SiC [F-43m], Ti on Si's site at the C core of the 90° Shockley partial, Burgers vector 1/6⟨112⟩, line along ⟨110⟩, glide plane (111), core structure: glide set, with the double-period reconstruction, one defect per 12.3 Å of line by HSE06 on r²SCAN geometries (remark: not checked against measurements) -> equilibrium charge state q at the dislocation core for E$_{F}$ = E$_{VBM}$ + E$_{g}$/2 0.00 e, most stable charge state in the bulk with the Fermi level at mid-gap 0.00 e